First-principles data

HSE06 predicts that the hydrogen-nitrogen pair (Hᵢ–N_{B}) in hexagonal BN (at the measured lattice, charge -2, spin 1/2, about C1 symmetry, nucleus: B with 4 N at 1.48 to 1.51 Å, 1.5 Å from the atom with the most spin) has a ¹¹B quadrupolar coupling constant CQ of -1.06 MHz, a nuclear quadrupole coupling asymmetry η of 0.42, a Voronoi spin population of the atom of -0.001 electrons, a Ns↑ − Ns↓ in the atom's PAW sphere of -0.003 electrons and a net p-electron spin within the atom's projector augmented-wave sphere of -0.006 electrons.
PBEsol on HSE06 geometries gives the vacancy-boron pair (V_{Si}–B_{Si}) in 3C-SiC (3C polytype, charge -1, spin 1, about Cs symmetry, nucleus: B with 4 C at 1.66 to 1.79 Å, part of the defect, 4.96 Å from the atom with the most spin) (remark: the ground state is unsure; may be spin-contaminated; the sign means little, as η is near 1) a ¹¹B quadrupolar coupling constant CQ of -0.58 MHz.